Calculated properties

## cubic Ba2CrTaO6 (Fm-3m)
hybrid DFT (HSE06) results
theoretical energy band gap: 4.00 eV

## trigonal LaTiSbO6 (P-31c)
DFT (r2SCAN) results
Ti quadrupolar coupling magnitude: 7.08 MHz
position of the highest-frequency peak in the titanium NQR spectrum: 1.52 MHz
Vzz at the Sb nucleus: 1.67 ×10²¹ V/m²
Sb-site field-gradient asymmetry parameter: 0.00
Sb quadrupolar coupling magnitude: 22.0 MHz
position of the highest-frequency peak in the antimony NQR spectrum: 6.59 MHz

## tetragonal Ta4Rh5Ir4 (I4/m)
DFT (r2SCAN) results
theoretical energy band gap: 0.00 eV

## rhombohedral Ta3Mo4 (R-3m)
DFT (r2SCAN) results
bulk modulus: 246 GPa